Simulation summary

the reaction SiI3OCH(CH3)2* → SiI2OCH(CH3)2* + I* on Si-terminated C54-TiSi2(111)
functional: harmonic transition-state theory on r2SCAN+rVV10//rev-vdW-DF2
remark: the same calculation in rev-vdW-DF2 missed its lab check on barriers
base-10 logarithm of the forward reaction rate constant in s⁻¹ at 200 °C: 9.0
base-10 logarithm of the forward reaction rate constant in s⁻¹ at 300 °C: 9.7
base-10 logarithm of the forward reaction rate constant in s⁻¹ at 400 °C: 10.1
base-10 logarithm of the per-site reverse rate constant in s⁻¹ at 300 °C and unit coverages: -0.8
log10 of the reaction probability per gas-surface collision at 300 °C: -2.0

reaction Co(EtCp)2* → Co(EtCp)* + (EtCp)* on Si-terminated CoSi2(111)
functional: harmonic transition-state theory on optB88-vdW//rev-vdW-DF2
remark: the same calculation in rev-vdW-DF2 missed its lab check on barriers; the saddle is mainly another motion than the bond's breaking
base-10 logarithm of the forward reaction rate constant in s⁻¹ at 200 °C: -6.9
base-10 logarithm of the forward reaction rate constant in s⁻¹ at 300 °C: -3.3
base-10 logarithm of the forward reaction rate constant in s⁻¹ at 400 °C: -0.7
base-10 logarithm of the per-site reverse rate constant in s⁻¹ at 300 °C and unit coverages: -13.2
log10 of the reaction probability per gas-surface collision at 300 °C: -6.5

reaction Ni(cyclo[CCHCHCHCH])(Cp)* → Ni(Cp)* + cyclo[CCHCHCHCH]* on Al/Ni-terminated NiAl(110)
functional: harmonic transition-state theory on r2SCAN+rVV10//rev-vdW-DF2
remark: the same calculation in rev-vdW-DF2 missed its lab check on barriers; the saddle has no imaginary mode on a rigid slab
base-10 logarithm of the forward reaction rate constant in s⁻¹ at 200 °C: 7.0
base-10 logarithm of the forward reaction rate constant in s⁻¹ at 300 °C: 8.0
base-10 logarithm of the forward reaction rate constant in s⁻¹ at 400 °C: 8.7
base-10 logarithm of the per-site reverse rate constant in s⁻¹ at 300 °C and unit coverages: 7.2

dissociation of adsorbed Al(CH₃)₃Br into Al(CH₃)₃* and Br* on Al-terminated Al₃Ti(110)
functional: harmonic transition-state theory on optB88-vdW//rev-vdW-DF2
remark: the same calculation in rev-vdW-DF2 missed its lab check on barriers; only an estimate, as no saddle converged
base-10 logarithm of the forward reaction rate constant in s⁻¹ at 200 °C: 11.3
base-10 logarithm of the forward reaction rate constant in s⁻¹ at 300 °C: 11.7
base-10 logarithm of the forward reaction rate constant in s⁻¹ at 400 °C: 12.0
base-10 logarithm of the per-site reverse rate constant in s⁻¹ at 300 °C and unit coverages: 11.3

*C₂H₂ → *CHC + *H on the N/Ti-terminated TiN(100) facet
functional: harmonic transition-state theory on rev-vdW-DF2
remark: this method missed its lab check on barriers
base-10 logarithm of the forward reaction rate constant in s⁻¹ at 200 °C: 4.5
base-10 logarithm of the forward reaction rate constant in s⁻¹ at 300 °C: 6.2
base-10 logarithm of the forward reaction rate constant in s⁻¹ at 400 °C: 7.5
base-10 logarithm of the per-site reverse rate constant in s⁻¹ at 300 °C and unit coverages: 7.7
log10 of the reaction probability per gas-surface collision at 300 °C: -4.8

the reaction HCOOH* → HCO* + OH* on Mo(321)
functional: harmonic transition-state theory on rev-vdW-DF2
remark: this method missed its lab check on barriers
base-10 logarithm of the forward reaction rate constant in s⁻¹ at 200 °C: 10.8
base-10 logarithm of the forward reaction rate constant in s⁻¹ at 300 °C: 11.1
base-10 logarithm of the forward reaction rate constant in s⁻¹ at 400 °C: 11.4
base-10 logarithm of the per-site reverse rate constant in s⁻¹ at 300 °C and unit coverages: -5.6
log10 of the reaction probability per gas-surface collision at 300 °C: 0.0

dissociation of adsorbed Al(CH₃)F into Al(CH₃)* and F* on Al-terminated Al₃Ta(110)
functional: harmonic transition-state theory on RPBE//rev-vdW-DF2
base-10 logarithm of the forward reaction rate constant in s⁻¹ at 200 °C: 7.1
base-10 logarithm of the forward reaction rate constant in s⁻¹ at 300 °C: 8.3
base-10 logarithm of the forward reaction rate constant in s⁻¹ at 400 °C: 9.1
base-10 logarithm of the per-site reverse rate constant in s⁻¹ at 300 °C and unit coverages: 13.1

the reaction Al(iPr-amd)(CH3)* → Al(CH3)* + iPr-amd* on Al-terminated θ-CuAl2(001), iPr-amd: N,N'-diisopropylacetamidinate
functional: harmonic transition-state theory on rev-vdW-DF2
remark: this method missed its lab check on barriers; the saddle has no imaginary mode on a rigid slab
base-10 logarithm of the forward reaction rate constant in s⁻¹ at 200 °C: 2.7
base-10 logarithm of the forward reaction rate constant in s⁻¹ at 300 °C: 4.4
base-10 logarithm of the forward reaction rate constant in s⁻¹ at 400 °C: 5.7
base-10 logarithm of the per-site reverse rate constant in s⁻¹ at 300 °C and unit coverages: 2.6

bond scission of adsorbed N₂O that gives N₂* and O* on cobalt (0001)
functional: harmonic transition-state theory on RPBE//rev-vdW-DF2
remark: the reactant is unbound in this method, so this means little
base-10 logarithm of the forward reaction rate constant in s⁻¹ at 200 °C: 11.8
base-10 logarithm of the forward reaction rate constant in s⁻¹ at 300 °C: 12.0
base-10 logarithm of the forward reaction rate constant in s⁻¹ at 400 °C: 12.0

the reaction SiH2OCH(CH2N(CH3)2)(CH3)* → dmap* + SiH2* on Ni/Si-terminated NiSi(010) (axes b < a < c), dmap: 1-dimethylamino-2-propoxide
functional: harmonic transition-state theory on r2SCAN+rVV10//rev-vdW-DF2
remark: the same calculation in rev-vdW-DF2 missed its lab check on barriers
base-10 logarithm of the forward reaction rate constant in s⁻¹ at 200 °C: 12.3
base-10 logarithm of the forward reaction rate constant in s⁻¹ at 300 °C: 12.4
base-10 logarithm of the forward reaction rate constant in s⁻¹ at 400 °C: 12.4
base-10 logarithm of the per-site reverse rate constant in s⁻¹ at 300 °C and unit coverages: 4.5

bond scission of adsorbed Ir(CH₂CHCH₂) that gives Ir(CH₂CHCH)* and H* on iridium (211)
functional: harmonic transition-state theory on RPBE//rev-vdW-DF2
base-10 logarithm of the forward reaction rate constant in s⁻¹ at 200 °C: 7.1
base-10 logarithm of the forward reaction rate constant in s⁻¹ at 300 °C: 8.1
base-10 logarithm of the forward reaction rate constant in s⁻¹ at 400 °C: 8.8
base-10 logarithm of the per-site reverse rate constant in s⁻¹ at 300 °C and unit coverages: 5.7

the reaction Al(Me-amd)Cl* → AlCl* + Me-amd* on Al/Co-terminated CoAl(110), Me-amd: N,N'-dimethylacetamidinate
functional: harmonic transition-state theory on rev-vdW-DF2
remark: this method missed its lab check on barriers
base-10 logarithm of the forward reaction rate constant in s⁻¹ at 200 °C: 8.5
base-10 logarithm of the forward reaction rate constant in s⁻¹ at 300 °C: 8.8
base-10 logarithm of the forward reaction rate constant in s⁻¹ at 400 °C: 9.0
base-10 logarithm of the per-site reverse rate constant in s⁻¹ at 300 °C and unit coverages: 9.7

elementary step Al(CH₃)ClI* → Al(CH₃)Cl* + I* on the Al-terminated (110) surface of γ-TiAl
functional: harmonic transition-state theory on r2SCAN+rVV10//rev-vdW-DF2
remark: the same calculation in rev-vdW-DF2 missed its lab check on barriers; the slab's lower magnetic state isn't used
base-10 logarithm of the forward reaction rate constant in s⁻¹ at 200 °C: 12.0
base-10 logarithm of the forward reaction rate constant in s⁻¹ at 300 °C: 12.0
base-10 logarithm of the forward reaction rate constant in s⁻¹ at 400 °C: 12.1
base-10 logarithm of the per-site reverse rate constant in s⁻¹ at 300 °C and unit coverages: 11.9
log10 of the reaction probability per gas-surface collision at 300 °C: 0.0

reaction AlH(dmap)* → AlH* + dmap* on Cu(111), dmap: 1-dimethylamino-2-propoxide
functional: harmonic transition-state theory on r2SCAN+rVV10//rev-vdW-DF2
remark: the same calculation in rev-vdW-DF2 missed its lab check on barriers; the saddle has no imaginary mode on a rigid slab; DFT didn't follow the whole path
base-10 logarithm of the forward reaction rate constant in s⁻¹ at 200 °C: -4.7
base-10 logarithm of the forward reaction rate constant in s⁻¹ at 300 °C: -1.7
base-10 logarithm of the forward reaction rate constant in s⁻¹ at 400 °C: 0.5
base-10 logarithm of the per-site reverse rate constant in s⁻¹ at 300 °C and unit coverages: 9.0

bond scission of adsorbed O₃ that gives O₂* and O* on rhodium (211)
functional: harmonic transition-state theory on optB88-vdW//rev-vdW-DF2
remark: the same calculation in rev-vdW-DF2 missed its lab check on barriers; it probably has a faster way to split; no saddle, as the path falls straight to the products
base-10 logarithm of the forward reaction rate constant in s⁻¹ at 200 °C: 11.2
base-10 logarithm of the forward reaction rate constant in s⁻¹ at 300 °C: 11.3
base-10 logarithm of the forward reaction rate constant in s⁻¹ at 400 °C: 11.3
base-10 logarithm of the per-site reverse rate constant in s⁻¹ at 300 °C and unit coverages: -12.3
log10 of the reaction probability per gas-surface collision at 300 °C: 0.0

the reaction Ru(CH3)Cp(CO)2* → Ru(cyclo[CCHCHCHCH])(CH3)(CO)2* + H* on Ru(0001)
functional: harmonic transition-state theory on r2SCAN+rVV10//rev-vdW-DF2
remark: the same calculation in rev-vdW-DF2 missed its lab check on barriers; it probably has a faster way to split
base-10 logarithm of the forward reaction rate constant in s⁻¹ at 200 °C: 12.0
base-10 logarithm of the forward reaction rate constant in s⁻¹ at 300 °C: 12.1
base-10 logarithm of the forward reaction rate constant in s⁻¹ at 400 °C: 12.2
base-10 logarithm of the per-site reverse rate constant in s⁻¹ at 300 °C and unit coverages: -3.7
log10 of the reaction probability per gas-surface collision at 300 °C: 0.0

oxygen loss from adsorbed MoOI₄ (MoOI₄* → MoI₄* + O*) on the Mo/Si-terminated (110) slab of tetragonal MoSi₂
functional: harmonic transition-state theory on rev-vdW-DF2
remark: this method missed its lab check on barriers
base-10 logarithm of the forward reaction rate constant in s⁻¹ at 200 °C: 4.0
base-10 logarithm of the forward reaction rate constant in s⁻¹ at 300 °C: 5.5
base-10 logarithm of the forward reaction rate constant in s⁻¹ at 400 °C: 6.5
base-10 logarithm of the per-site reverse rate constant in s⁻¹ at 300 °C and unit coverages: 0.4
log10 of the reaction probability per gas-surface collision at 300 °C: 0.0

CH₂OH* dissociation to HCHO* + H* on Si-terminated RhSi(011), a MnP-type structure indexed with b < a < c
functional: harmonic transition-state theory on r2SCAN+rVV10//rev-vdW-DF2
remark: the same calculation in rev-vdW-DF2 missed its lab check on barriers
base-10 logarithm of the forward reaction rate constant in s⁻¹ at 200 °C: 5.6
base-10 logarithm of the forward reaction rate constant in s⁻¹ at 300 °C: 6.7
base-10 logarithm of the forward reaction rate constant in s⁻¹ at 400 °C: 7.4
base-10 logarithm of the per-site reverse rate constant in s⁻¹ at 300 °C and unit coverages: 2.2

Al(CH₃CH(CH₂)CH₃)F₂* → Al(CH₃CH(CH₂)CH₃)F* + F* on the Al/Ir-terminated IrAl(110) surface
functional: harmonic transition-state theory on rev-vdW-DF2
remark: this method missed its lab check on barriers
base-10 logarithm of the forward reaction rate constant in s⁻¹ at 200 °C: 5.0
base-10 logarithm of the forward reaction rate constant in s⁻¹ at 300 °C: 6.4
base-10 logarithm of the forward reaction rate constant in s⁻¹ at 400 °C: 7.4
base-10 logarithm of the per-site reverse rate constant in s⁻¹ at 300 °C and unit coverages: 11.7
log10 of the reaction probability per gas-surface collision at 300 °C: 0.0

C₂H₄* → 2 CH₂* on Pt(111)
functional: harmonic transition-state theory on r2SCAN+rVV10//rev-vdW-DF2
remark: the same calculation in rev-vdW-DF2 missed its lab check on barriers
base-10 logarithm of the forward reaction rate constant in s⁻¹ at 200 °C: -7.4
base-10 logarithm of the forward reaction rate constant in s⁻¹ at 300 °C: -3.8
base-10 logarithm of the forward reaction rate constant in s⁻¹ at 400 °C: -1.3
base-10 logarithm of the per-site reverse rate constant in s⁻¹ at 300 °C and unit coverages: 0.1
log10 of the reaction probability per gas-surface collision at 300 °C: -5.8

reaction PtCl2(CO)2* + Si* → PtCl(CO)2* + SiCl* on Si-terminated PtSi(011) (axes b < a < c)
functional: harmonic transition-state theory on RPBE//rev-vdW-DF2
remark: a pose with a barely broken bond is lower; the saddle has no imaginary mode on a rigid slab
common logarithm of the rate constant of the forward reaction in s⁻¹ per site, at 200 °C and unit coverages: 7.6
common logarithm of the rate constant of the forward reaction in s⁻¹ per site, at 300 °C and unit coverages: 8.1
common logarithm of the rate constant of the forward reaction in s⁻¹ per site, at 400 °C and unit coverages: 8.5

Ta(NH₃)Br* isomerization to Ta(HBr)(NH₂)* on ε-TaN(10-11) (N termination)
functional: harmonic transition-state theory on optB88-vdW//rev-vdW-DF2
remark: the same calculation in rev-vdW-DF2 missed its lab check on barriers
base-10 logarithm of the forward reaction rate constant in s⁻¹ at 200 °C: -5.8
base-10 logarithm of the forward reaction rate constant in s⁻¹ at 300 °C: -2.4
base-10 logarithm of the forward reaction rate constant in s⁻¹ at 400 °C: -0.1
log10 of the reverse rate constant in s⁻¹ at 300 °C: 9.8

reaction Hf(N(CH3)2)N* → Hf(N(CH3)2)* + N* on Hf/N-terminated HfN(100)
functional: harmonic transition-state theory on rev-vdW-DF2
remark: this method missed its lab check on barriers; the program warned about an electronic state; the saddle has no imaginary mode on a rigid slab
base-10 logarithm of the forward reaction rate constant in s⁻¹ at 200 °C: -16.3
base-10 logarithm of the forward reaction rate constant in s⁻¹ at 300 °C: -11.0
base-10 logarithm of the forward reaction rate constant in s⁻¹ at 400 °C: -7.3
base-10 logarithm of the per-site reverse rate constant in s⁻¹ at 300 °C and unit coverages: 13.1

the reaction cyclo[CH2CH2CH2CH2CH]* → cyclo[CH2CH2CH2CHCH]* + H* on Ni-terminated δ-Ni2Si(100) (axes b < a < c)
functional: harmonic transition-state theory on rev-vdW-DF2
remark: this method missed its lab check on barriers
base-10 logarithm of the forward reaction rate constant in s⁻¹ at 200 °C: 13.0
base-10 logarithm of the forward reaction rate constant in s⁻¹ at 300 °C: 13.1
base-10 logarithm of the forward reaction rate constant in s⁻¹ at 400 °C: 13.1
base-10 logarithm of the per-site reverse rate constant in s⁻¹ at 300 °C and unit coverages: 9.1

surface step Al(Me-amd)(CH₃)₂(ads) → Al(Me-amd)(CH₃)(ads) + CH₃(ads) on the Al/Rh termination of RhAl(110), Me-amd: N,N'-dimethylacetamidinate
functional: harmonic transition-state theory on rev-vdW-DF2
remark: this method missed its lab check on barriers
base-10 logarithm of the forward reaction rate constant in s⁻¹ at 200 °C: 11.2
base-10 logarithm of the forward reaction rate constant in s⁻¹ at 300 °C: 11.4
base-10 logarithm of the forward reaction rate constant in s⁻¹ at 400 °C: 11.6
base-10 logarithm of the per-site reverse rate constant in s⁻¹ at 300 °C and unit coverages: 6.9
log10 of the reaction probability per gas-surface collision at 300 °C: 0.0

reaction Mo(CO)* → Mo* + CO* on Mo/N-terminated β-Mo2N(001)
functional: harmonic transition-state theory on r2SCAN+rVV10//rev-vdW-DF2
remark: the same calculation in rev-vdW-DF2 missed its lab check on barriers; an earlier saddle may be higher
base-10 logarithm of the forward reaction rate constant in s⁻¹ at 200 °C: 7.1
base-10 logarithm of the forward reaction rate constant in s⁻¹ at 300 °C: 8.2
base-10 logarithm of the forward reaction rate constant in s⁻¹ at 400 °C: 8.9
base-10 logarithm of the per-site reverse rate constant in s⁻¹ at 300 °C and unit coverages: 10.1

acetylacetonate release NiO(acac)* → NiO* + acac* on nickel (111), acac: acetylacetonate
functional: harmonic transition-state theory on RPBE//rev-vdW-DF2
remark: the saddle has no imaginary mode on a rigid slab; DFT didn't follow the whole path
base-10 logarithm of the forward reaction rate constant in s⁻¹ at 200 °C: 1.1
base-10 logarithm of the forward reaction rate constant in s⁻¹ at 300 °C: 3.0
base-10 logarithm of the forward reaction rate constant in s⁻¹ at 400 °C: 4.4
base-10 logarithm of the per-site reverse rate constant in s⁻¹ at 300 °C and unit coverages: 10.2

C₂H₄* → 2 CH₂* on Si-terminated NbSi₂(10-12)
functional: harmonic transition-state theory on rev-vdW-DF2
remark: this method missed its lab check on barriers
base-10 logarithm of the forward reaction rate constant in s⁻¹ at 200 °C: 3.8
base-10 logarithm of the forward reaction rate constant in s⁻¹ at 300 °C: 5.4
base-10 logarithm of the forward reaction rate constant in s⁻¹ at 400 °C: 6.6
base-10 logarithm of the per-site reverse rate constant in s⁻¹ at 300 °C and unit coverages: 1.9
log10 of the reaction probability per gas-surface collision at 300 °C: -2.0

surface step SiN(CH₃)₂* + H* → HN(CH₃)₂* + Si* over Si-terminated Mo₃Si(110)
functional: harmonic transition-state theory on optB88-vdW//rev-vdW-DF2
remark: the same calculation in rev-vdW-DF2 missed its lab check on barriers
common logarithm of the rate constant of the forward reaction in s⁻¹ per site, at 200 °C and unit coverages: 2.2
common logarithm of the rate constant of the forward reaction in s⁻¹ per site, at 300 °C and unit coverages: 4.2
common logarithm of the rate constant of the forward reaction in s⁻¹ per site, at 400 °C and unit coverages: 5.7
base-10 logarithm of the per-site reverse rate constant in s⁻¹ at 300 °C and unit coverages: 1.7

the reaction SiHF* → SiH* + F* on Si-terminated TaSi2(10-12)
functional: harmonic transition-state theory on r2SCAN+rVV10//rev-vdW-DF2
remark: the same calculation in rev-vdW-DF2 missed its lab check on barriers; the surface itself rearranges
base-10 logarithm of the forward reaction rate constant in s⁻¹ at 200 °C: 5.4
base-10 logarithm of the forward reaction rate constant in s⁻¹ at 300 °C: 6.7
base-10 logarithm of the forward reaction rate constant in s⁻¹ at 400 °C: 7.6
base-10 logarithm of the per-site reverse rate constant in s⁻¹ at 300 °C and unit coverages: 6.8

elementary step RuH(PF₃)₂* + * → RuH(PF₃)* + PF₃* on Al-terminated RuAl(100)
functional: harmonic transition-state theory on rev-vdW-DF2
remark: this method missed its lab check on barriers; only an estimate, as no saddle converged
base-10 logarithm of the forward reaction rate constant in s⁻¹ at 200 °C: -6.9
base-10 logarithm of the forward reaction rate constant in s⁻¹ at 300 °C: -3.2
base-10 logarithm of the forward reaction rate constant in s⁻¹ at 400 °C: -0.6

Si₃H₈* → SiH₃SiH₂SiH₂* + H* on the Si-terminated tetragonal WSi₂(112) surface
functional: harmonic transition-state theory on rev-vdW-DF2
remark: this method missed its lab check on barriers
base-10 logarithm of the forward reaction rate constant in s⁻¹ at 200 °C: 9.6
base-10 logarithm of the forward reaction rate constant in s⁻¹ at 300 °C: 9.9
base-10 logarithm of the forward reaction rate constant in s⁻¹ at 400 °C: 10.2
base-10 logarithm of the per-site reverse rate constant in s⁻¹ at 300 °C and unit coverages: -0.1
log10 of the reaction probability per gas-surface collision at 300 °C: -2.1